Computed values

Compound; Space group; Case; Theory; Remark; Result
Ruddlesden-Popper Sr3Zr2O7; -; (001) film at -2% biaxial strain, space group Cmc21, the ideal Ruddlesden-Popper cell's axes a ≤ b, single domain at 0 K and fixed strain; r2SCAN+rVV10 with PBEsol's Born charges and ε∞; not checked against measurements; "out-of-plane dielectric constant between fields of ±1 MV/cm 19.1; induced out-of-plane polarisation at a field of 1 MV/cm 1.60 μC/cm2; energy density ∫E dP on charging to 1 MV/cm along the surface normal 0.80 J/cm³"
YAl3N4; Cm; interstitial B, an ordered alloy; r2SCAN with HSE06 band edges; "a charge may not be stable; a lower state may be missing"; lower end of the stable charge-state range -2 e
amorphous multicomponent oxide with In, Ga and Zn cations in a mole ratio of 2:1:2; -; "Ga atom (bonded to 4 O; 3.62 Å from the defect) at an O vacancy (charge 0; the missing O was bonded to 1 In and 3 Zn; nearest metals Zn at 1.5 Å, Zn at 1.6 Å, In at 2.0 Å, Zn at 3.1 Å and Ga at 3.6 Å)"; r2SCAN meta-GGA; "such values missed their lab check; a learned potential made the glass"; "⁷¹Ga quadrupolar coupling constant C_Q -11.5 MHz; electric field gradient asymmetry parameter 0.54"
electron-impact fragmentation of AlH2I gas into the cation AlH2⁺ and the atomic anion I⁻; -; -; ωB97M-V//ωB97X-D3(BJ); not checked against measurements; thermodynamic threshold energy at 0 K 7.65 eV
electron-impact dissociative attachment of PtCl3 gas forming PtCl2 and Cl⁻; -; -; CCSD(T)//ωB97X-D3(BJ); not checked against measurements; thermodynamic threshold energy at 0 K -1.72 eV
interstitial hydrogen in amorphous indium zinc oxide (In:Zn = 1:2); -; 156-atom cell, configuration 3, Fermi energy at the conduction band edge, ½H2 reference; r2SCAN meta-GGA; "a learned potential made the glass; not checked against measurements"; "ΔEf of the most stable configuration among the sites, q = +1 -1.56 eV; formation energy at the most stable site in charge state -1 (hydride only at charge -1) 0.91 eV"
hexagonal BaZnSn; P6_3/mmc, #194; r2SCAN lattice parameters and atomic positions; DFT (PBEsol); -; "(ρ₀λ)_a, constant mean free path 54.7 ×10⁻¹⁶ Ω m²; (ρ₀λ)_c, constant mean free path 139 ×10⁻¹⁶ Ω m²; resistivity × mean free path (constant MFP, based on direction-averaged conductivity) 68.6 ×10⁻¹⁶ Ω m²"
a single Mo adatom on Ru(0001) with Cr in a quarter of its top layer; -; -; r2SCAN+rVV10; "not checked against measurements; the added element's arrangement is assumed"; hopping diffusion barrier E_hop along the lowest-barrier direction 1.066 eV